Calculations on V4CrGa4 in I4/mmm with r2SCAN yield a states at the Fermi level per eV per atom of its element (V 3d) of 0.92, a states at the Fermi level per eV per atom of its element (Cr 3d) of 0.72, a states at the Fermi level per eV per atom of its element (Ga 4s) of 0.023 and a states at the Fermi level per eV per atom of its element (Ga 4p) of 0.12.
Calculations on Au5PtZn8 in I-4, tetragonal with r2SCAN yield a states at the Fermi level per eV per atom of its element (Pt 5d) of 0.18, a states at the Fermi level per eV per atom of its element (Au 5d) of 0.056 and a states at the Fermi level per eV per atom of its element (Zn 3d) of 0.007.
With r²SCAN+U, we obtain for FeO6PtSn in P4_2nm, tetragonal a states at the Fermi level per eV per atom of its element (Fe 3d) of 0.069, a states at the Fermi level per eV per atom of its element (Pt 5d) of 0.70, a states at the Fermi level per eV per atom of its element (Sn 5s) of 0.004, a states at the Fermi level per eV per atom of its element (Sn 5p) of 0.019 and a states at the Fermi level per eV per atom of its element (O 2p) of 0.22.
Calculations on Co2Ni5Pt2 in C2/m with r2SCAN yield a states at the Fermi level per eV per atom of its element (Co 3d) of 1.01, a states at the Fermi level per eV per atom of its element (Ni 3d) of 0.99 and a states at the Fermi level per eV per atom of its element (Pt 5d) of 0.40.
Calculations on AlFeHf4 in P4/mcc, tetragonal with r2SCAN yield a states at the Fermi level per eV per atom of its element (Hf 5d) of 0.75, a states at the Fermi level per eV per atom of its element (Fe 3d) of 0.52 and a states at the Fermi level per eV per atom of its element (Al 3p) of 0.36.
Calculations on Cd2Cl12Tl5 in C2/m, monoclinic with r²SCAN+rVV10 yield a states at the Fermi level per eV per atom of its element (Tl 6s) of 0.54, a states at the Fermi level per eV per atom of its element (Tl 6p) of 0.018, a states at the Fermi level per eV per atom of its element (Cd 4d) of 0.014 and a states at the Fermi level per eV per atom of its element (Cl 3p) of 0.32.
Calculations on Sr2Pd4CuGa3 in P-4m2 with r2SCAN yield a states at the Fermi level per eV per atom of its element (Sr 4d) of 0.44, a states at the Fermi level per eV per atom of its element (Pd 4d) of 0.25, a states at the Fermi level per eV per atom of its element (Cu 3d) of 0.12, a states at the Fermi level per eV per atom of its element (Ga 4s) of 0.070 and a states at the Fermi level per eV per atom of its element (Ga 4p) of 0.67.
Calculations on Mo5CoRh6 in Immm with r2SCAN yield a states at the Fermi level per eV per atom of its element (Mo 4d) of 0.72, a states at the Fermi level per eV per atom of its element (Co 3d) of 0.80 and a states at the Fermi level per eV per atom of its element (Rh 4d) of 0.41.